Simulation summary

formula, symmetry, theory, result
Na2ZnTiO4, I-4, DFT (r2SCAN), effective mass of electrons 0.67 m_e
Bi2Sb3, Cm, r2SCAN+rVV10, N_6s(E_F) of Bi in states/(eV·Bi atom) 0.005; N_6p(E_F) of Bi in states/(eV·Bi atom) 0.017; N_5s(E_F) of Sb in states/(eV·Sb atom) 0.004; N_5p(E_F) of Sb in states/(eV·Sb atom) 0.029
ZnIrTaO6, P42nm, DFT (r2SCAN), highest spin moment in any atom-centred sphere 0.75 μ_B; E(best non-AM order) − E(best AM order) -30 meV per magnetic atom
Nb2Mo3, P4/mmm, DFT (r2SCAN), "ε″ (interband, 3 eV) 21; ε″ (interband, 5 eV) 21"
Tl4Pu3TiS8, R-3m, r2SCAN+rVV10, 3d-projected electron count per Ti site in the occupied bands 2.6; band center ε_3d − E_VBM of occupied Ti states -2.44 eV; 3p-projected electron count per S site in the occupied bands 4.5; band center ε_3p − E_VBM of occupied S states -3.33 eV
Sr3LaFe2O8, Amm2, r2SCAN+U, effective mass of electrons 0.33 m_e
CaMg5Pd2, Immm, DFT (r2SCAN), N_3d(E_F) of Ca in states/(eV·Ca atom) 0.65; N_4d(E_F) of Pd in states/(eV·Pd atom) 0.12
NaSr2, I4/mmm, DFT (r2SCAN), mean net atomic charge of Na from Bader analysis 0.28 e; mean net atomic charge of Sr from Bader analysis -0.14 e